Computed values

(001) tetragonal Ba2TaO4 surface (space group I4/mmm), 19.9 Å thick; r2SCAN; density of states within about 0.2 eV of the Fermi energy 0.329 states/eV per atom
(10-10) trigonal Mg3RhPt2 surface (space group P-3m1), 3.8 Å thick; r2SCAN (remark: doubtful); density of states within about 0.2 eV of the Fermi energy 0.747 states/eV per atom
Ta3MoSi2 (space group Fmm2), (110) surface, 6.5 Å film; vdW-DF3-opt2; density of states within about 0.2 eV of the Fermi energy 0.665 states/eV per atom
(110) tetragonal ZrNb2Mo surface (space group P4/mmm), 4.6 Å thick; r2SCAN; density of states within about 0.2 eV of the Fermi energy 1.308 states/eV per atom
tetragonal Ti2Ru3Ga (space group P4/mmm); HSE06; density of states within about 0.2 eV of the Fermi energy 0.343 states/eV per atom
(101) tetragonal CrNi4 surface (space group I4/m), 8.7 Å thick; PBEsol; density of states within about 0.2 eV of the Fermi energy 1.459 states/eV per atom
(100) orthorhombic AgInBi surface (space group Immm), 6.2 Å thick; SOGGA (remark: doubtful); density of states within about 0.2 eV of the Fermi energy 0.364 states/eV per atom
tetragonal Sc2PdCu (space group P4/mmm); MS-B86bl; density of states within about 0.2 eV of the Fermi energy 0.646 states/eV per atom; avg. Fermi velocity v_F 5.405 10⁵ m/s